{"formula": "NTi2", "sg": "P42/mnm, No. 136", "case": "migration of the sulfur interstitial, at rest S takes a site of N and pushes that atom out, at the highest saddle for diffusion in three dimensions, S next to 6 Ti and 1 N, host N displaced off the lattice sites", "xc": "r2SCAN", "Bader charge of S [e]": -1.59, "Bader volume of S [Å³]": 17.9}
{"formula": "InP", "case": "defect pair of a sulfur-on-phosphorus substitution and a cadmium-on-indium substitution, charge 0, atom: S with 3 In at 2.60 Å and 1 Cd at 2.70 Å, part of the defect", "xc": "r2SCAN", "Bader charge of S (ground state) [e]": -0.88}
{"formula": "clean β-Ga2O3(010) surface", "case": "S atom (in SH; bonded to H, and to 2 Ga of the surface) of reacted H2S (split into SH (on Ga) and H (on O)), coverage 0.73 per nm²", "xc": "r²SCAN on r²SCAN+rVV10 geometries", "remark": "the surface is metastable, as it has a lower form; other products may be lower", "Bader charge of S (ground state) [e]": -0.47, "Bader charge of S (with the core hole, counting its charge) [e]": -0.29, "adsorbate's gain of Bader electrons with the core hole (which overstates the charge transfer)": 0.45}
{"formula": "an extra S atom in amorphous WSi2", "case": "in one cell, at the most stable site, with nearby atoms Si 2.32, W 2.37, W 2.43, W 2.56, Si 2.58 Å away", "xc": "r2SCAN", "remark": "a most stable site has a host atom moved to another place, and a lower one may have been missed; a learned potential made the glass", "Bader charge of S [e]": -1.05, "rough partial volume of S [Å³]": 11.0, "largest displacement of a host atom (one of Si) [Å]": 3.29}
{"formula": "MoN", "sg": "Pnma, No. 62", "case": "interstitial sulfur, another low site, S takes a site of N and pushes that atom out, S next to 6 Mo and 6 N, host N displaced off the lattice sites, 0.06 Å from the nearest ideal N site", "xc": "r2SCAN", "Bader charge of S [e]": -1.05, "Bader volume of S [Å³]": 13.7}